First-principles data

beta-Si3N4, Se-on-N substitution (Se_N), charge -2, spin 1/2, on the N site with 3 Si at a mean 1.74 Å, about C1 symmetry, nucleus: Se with 3 Si at 2.33 to 2.75 Å, part of the defect, 2.33 Å from the atom with the most spin
functional: PBEsol on HSE06 geometries
remark: this charge is never the stable one; the isotropic part lacks core polarization; in a test radical the isotropic part was over 25% off the all-electron value
isotropic ⁷⁷Se hyperfine coupling a: -4.62 MHz
axial ⁷⁷Se hyperfine coupling b (A∥ = a + 2b): 77.2 MHz